First-principles data

r²SCAN with semicore states run on amorphous In-Ga-O with In:Ga = 1:2, Ga atom (bonded to 5 O at 1.87 to 2.10 Å), defect-free, melt-quenched sample 7 (remark: such values missed their lab check; a learned potential made the glass) finished: nuclear quadrupole coupling constant C_Q of ⁷¹Ga = -22.2 MHz
r²SCAN run on non-crystalline In–Ga–Zn oxide with [In]:[Ga]:[Zn] = 2:3:1, Ga atom (bonded to 4 O; 3.93 Å from the defect) at an O vacancy (charge 0; the missing O was bonded to 2 Ga and 1 Zn; nearest metals Ga at 0.9 Å, Ga at 2.0 Å, Zn at 2.2 Å, Zn at 2.9 Å and Ga at 3.2 Å) (remark: such values missed their lab check; a learned potential made the glass; includes a lasting rearrangement of the glass) finished: nuclear quadrupole coupling constant C_Q of ⁷¹Ga = 13.2 MHz, η_Q = 0.67
r²SCAN with semicore states run on amorphous Ga2O3, Ga atom (bonded to 4 O at 1.84 to 1.90 Å), defect-free, melt-quenched sample 6 (remark: such values missed their lab check; a learned potential made the glass) finished: nuclear quadrupole coupling constant C_Q of ⁷¹Ga = -20.0 MHz
LAK on r²SCAN geometries run on non-crystalline In–Ga–Zn oxide with [In]:[Ga]:[Zn] = 1:3:2, Ga atom (bonded to 5 O; 3.72 Å from the defect) at an O vacancy (charge 0; the missing O was bonded to 2 Ga and 2 Zn; nearest metals Zn at 1.5 Å, Ga at 1.5 Å, Zn at 2.3 Å, Ga at 2.3 Å and Ga at 3.5 Å) (remark: such values missed their lab check; a learned potential made the glass) finished: nuclear quadrupole coupling constant C_Q of ⁷¹Ga = -16.7 MHz
HSE06 on r²SCAN geometries run on amorphous Ga-Zn-O with Ga:Zn = 2:1, Ga atom (with a share of the trapped electrons; neighbours O at 1.89, 1.91 and 1.97 Å; nearest metal Ga at 2.53 Å; 3.12 Å from the defect) at an O vacancy holding one H (charge -1; as H on metal; the missing O was bonded to 2 Ga and 1 Zn; nearest metals Ga at 1.8 Å, Ga at 1.9 Å, Ga at 3.1 Å, Ga at 3.1 Å and Zn at 3.3 Å) (remark: such values missed their lab check; a learned potential made the glass; metals trap two of the electrons) finished: nuclear quadrupole coupling constant C_Q of ⁷¹Ga = -21.1 MHz, η_Q = 0.33
r²SCAN with semicore states run on amorphous Ga-Zn-O with Ga:Zn = 1:1, Ga atom (bonded to 4 O at 1.84 to 1.88 Å), defect-free, melt-quenched sample 4 (remark: such values missed their lab check; a learned potential made the glass) finished: nuclear quadrupole coupling constant C_Q of ⁷¹Ga = 16.6 MHz
LAK on r²SCAN geometries run on amorphous Ga-Zn-O with Ga:Zn = 5:1, Ga atom (neighbours O at 1.92, 1.98, 2.00, 2.01 and 2.06 Å; H at 1.64 Å; nearest metal Ga at 2.74 Å; 1.64 Å from the defect) at interstitial H (charge -1; as H on metal; nearest metals Ga at 1.6 Å, Ga at 1.7 Å, Ga at 2.8 Å, Ga at 3.0 Å and Ga at 3.1 Å) (remark: such values missed their lab check; a learned potential made the glass; usually not the lowest form at this charge) finished: nuclear quadrupole coupling constant C_Q of ⁷¹Ga = -16.2 MHz, η_Q = 0.46
LAK on r²SCAN geometries run on amorphous In-Ga oxide (In:Ga = 2:1), Ga atom (bonded to 4 O; to 5 O without the defect; 2.46 Å from the defect) at an O vacancy holding one H (charge +1; as H on metal; the missing O was bonded to 1 In and 2 Ga; nearest metals Ga at 1.9 Å, Ga at 2.5 Å, In at 2.6 Å, In at 2.9 Å and Ga at 3.6 Å) (remark: such values missed their lab check; a learned potential made the glass) finished: nuclear quadrupole coupling constant C_Q of ⁷¹Ga = 13.6 MHz
LAK on r²SCAN geometries run on non-crystalline In–Ga–Zn oxide with [In]:[Ga]:[Zn] = 3:2:1, Ga atom (bonded to 5 O at 1.88 to 2.00 Å), defect-free, melt-quenched sample 8 (remark: such values missed their lab check; a learned potential made the glass) finished: nuclear quadrupole coupling constant C_Q of ⁷¹Ga = 7.9 MHz
HSE06 on r²SCAN geometries run on amorphous In-Ga oxide (In:Ga = 1:5), Ga atom (neighbours O at 1.82, 1.84, 1.85 and 1.87 Å; nearest metal In at 3.11 Å; 2.11 Å from the defect) at an O vacancy (charge +2; the missing O was bonded to 4 Ga; nearest metals Ga at 2.1 Å, Ga at 2.3 Å, Ga at 2.4 Å, Ga at 2.7 Å and Ga at 3.1 Å) (remark: such values missed their lab check; a learned potential made the glass; includes a lasting rearrangement of the glass) finished: nuclear quadrupole coupling constant C_Q of ⁷¹Ga = 22.1 MHz, η_Q = 0.71
LAK on r²SCAN geometries run on amorphous In-Ga-Zn oxide (In:Ga:Zn = 2:1:2), Ga atom (bonded to 4 O; 3.53 Å from the defect) at an O vacancy (charge 0; the missing O was bonded to 2 In and 1 Zn; nearest metals In at 1.9 Å, Zn at 2.3 Å, Zn at 2.6 Å, In at 2.7 Å and Zn at 3.2 Å) (remark: such values missed their lab check; a learned potential made the glass; it may ionize in a larger cell) finished: nuclear quadrupole coupling constant C_Q of ⁷¹Ga = 10.9 MHz
LAK on r²SCAN geometries run on amorphous Ga-Zn-O with Ga:Zn = 1:5, Ga atom (bonded to 4 O; 3.07 Å from the defect) at an O vacancy with one H 2.6 Å away (charge -1; as H on metal; the missing O was bonded to 1 Ga and 2 Zn; the metals nearest to the vacant site are Zn at 1.4 Å, Zn at 1.5 Å, Zn at 1.8 Å, Ga at 2.5 Å and Zn at 2.9 Å) (remark: such values missed their lab check; a learned potential made the glass; it may ionize in a larger cell; metals trap two of the electrons, and in HSE06 such forms are almost never as stable as charge +1) finished: nuclear quadrupole coupling constant C_Q of ⁷¹Ga = 9.4 MHz
LAK on r²SCAN geometries run on non-crystalline In–Ga–Zn oxide with [In]:[Ga]:[Zn] = 1:4:1, Ga atom (bonded to 4 O; 3.21 Å from the defect) at an O vacancy holding two H (charge +2; as one H on metal and a hydroxyl; the missing O was bonded to 1 In, 1 Ga and 1 Zn; nearest metals Ga at 2.0 Å, In at 2.2 Å, Zn at 2.2 Å, Ga at 3.2 Å and Ga at 3.8 Å) (remark: such values missed their lab check; a learned potential made the glass) finished: nuclear quadrupole coupling constant C_Q of ⁷¹Ga = 19.0 MHz
r²SCAN with semicore states run on amorphous In-Ga-O with In:Ga = 1:1, Ga atom (bonded to 4 O at 1.79 to 1.89 Å) (the lower in coupling of 2 such), defect-free, melt-quenched sample 5 (remark: such values missed their lab check; a learned potential made the glass) finished: nuclear quadrupole coupling constant C_Q of ⁷¹Ga = -22.7 MHz
r²SCAN with semicore states run on amorphous Ga-Zn-O with Ga:Zn = 1:2, Ga atom (bonded to 4 O at 1.84 to 1.86 Å), defect-free, melt-quenched sample 4 (remark: such values missed their lab check; a learned potential made the glass) finished: nuclear quadrupole coupling constant C_Q of ⁷¹Ga = 11.3 MHz
LAK on r²SCAN geometries run on non-crystalline In–Ga–Zn oxide with [In]:[Ga]:[Zn] = 1:1:2, Ga atom (bonded to 4 O; 3.22 Å from the defect) at two interstitial H from a split H2 (charge 0; as one H on metal and a hydroxyl; the metals nearest to either H are Zn at 1.6 Å, Zn at 2.5 Å, In at 2.6 Å, In at 2.6 Å and In at 2.8 Å) (remark: such values missed their lab check; a learned potential made the glass) finished: nuclear quadrupole coupling constant C_Q of ⁷¹Ga = 25.2 MHz
LAK on r²SCAN geometries run on non-crystalline In–Ga–Zn oxide with [In]:[Ga]:[Zn] = 1:2:1, Ga atom (bonded to 5 O at 1.82 to 2.28 Å), defect-free, melt-quenched sample 6 (remark: such values missed their lab check; a learned potential made the glass; the sign means little, as η is near 1) finished: nuclear quadrupole coupling constant C_Q of ⁷¹Ga = 26.3 MHz
HSE06 on r²SCAN geometries run on non-crystalline In–Ga–Zn oxide with [In]:[Ga]:[Zn] = 2:1:1, Ga atom (bonded to 5 O; 2.42 Å from the defect) at an O vacancy (charge +2; the missing O was bonded to 2 In, 1 Ga and 1 Zn; nearest metals In at 2.1 Å, Ga at 2.4 Å, In at 2.7 Å, Zn at 2.7 Å and In at 3.5 Å) (remark: such values missed their lab check; a learned potential made the glass) finished: nuclear quadrupole coupling constant C_Q of ⁷¹Ga = -21.2 MHz
r²SCAN run on amorphous InGaZnO4, Ga atom (bonded to 4 O; 2.49 Å from the defect) at an O vacancy (charge +2; the missing O was bonded to 1 In, 1 Ga and 2 Zn; nearest metals Zn at 2.2 Å, Zn at 2.4 Å, Ga at 2.5 Å, In at 2.6 Å and Ga at 3.5 Å) (remark: such values missed their lab check; a learned potential made the glass; the sign means little, as η is near 1) finished: nuclear quadrupole coupling constant C_Q of ⁷¹Ga = -16.8 MHz, η_Q = 0.97
LAK on r²SCAN geometries run on amorphous In-Ga-Zn oxide (In:Ga:Zn = 1:3:6), Ga atom (bonded to 4 O; 3.07 Å from the defect) (the lower in coupling of 2 such) at an O vacancy (charge +2; the missing O was bonded to 1 Ga and 2 Zn; nearest metals Zn at 2.3 Å, Zn at 2.4 Å, Zn at 2.9 Å, Ga at 3.0 Å and Ga at 3.1 Å) (remark: such values missed their lab check; a learned potential made the glass; includes a lasting rearrangement of the glass) finished: nuclear quadrupole coupling constant C_Q of ⁷¹Ga = -17.7 MHz